Calculations on orthorhombic LaScSnO5 (Pbam) with r2SCAN+rVV10 yield a net moment of 0.0 μB per atom.